Computed values

With HSEsol, we obtain for Y4SnPTe2 in Imma (C2/m order with 46% unlike pairs) a theoretical band-gap energy of 0.00 eV. Calculations on a sheet of CrS2 with PET-OMat-S (machine-learned potential) (remark: not the ground state) yield a lowest optical-branch frequency at the BZ center (negative for an imaginary mode) of 177.1 cm-1. With PET-OMat-S (machine-learned potential), we obtain for HfPt3Si4 in Pm (remark: without LO-TO splitting) a highest phonon wavenumber at q = 0 (without LO–TO splitting) of 367 cm-1. With DFT-PBEsol, we obtain for rhombohedral V2O3 (-0.5% biaxial strain in the (11-20) plane) (remark: doubtful) a R(589 nm) of 50.88 %, a RI at 589 nm of 2.236, a k (589 nm) of 2.781, a RI at 193 nm of 2.338 and a k (193 nm) of 1.077. With PET-MAD-S 1.6 (machine-learned potential), we obtain for Cu2Au2Sn in P3m1 a lowest optical-branch frequency at the BZ center (negative for an imaginary mode) of 52.93 cm-1. With PET-OMat-S (machine-learned potential), we obtain for LuAuPd4 in F-43m an incompressibility of 137 GPa. With DFT-PBEsol, we obtain for Ag2SbGaSe4 in Ama2 (remark: doubtful: it relaxed to a cell whose proportions differ from the given one's by over 8%) an E − E(I-4 ordering) of 18.59 meV atom⁻¹. With rVV10, we obtain for C4F6 in R-3m (at 3 GPa) (remark: doubtful) a hole eff. mass (directional harmonic avg.) of 5.487 m0. With r²SCAN-L, we obtain for In2Ga2AsSb3 in R-3m (-0.75% uniaxial strain along [0001]) (remark: doubtful) a DOS within ~0.2 eV of EF of 0.600 states/eV per atom. Calculations on YSc3Sb3Te in Amm2 with DFT-r2SCAN yield a DOS within ~0.4 eV of EF of 0.342 states/eV per atom. Calculations on Ag2SnCl6 in R-3 (-3% biaxial strain in the (0001) plane) with rSCAN yield a theoretical lowest direct bandgap of 2.246 eV. With DFT-HSE06, we obtain for MoW2S4Se2 in P-3m1 (remark: doubtful: it includes the strain energy of another functional's geometry) a formation energy of -0.45 eV atom⁻¹.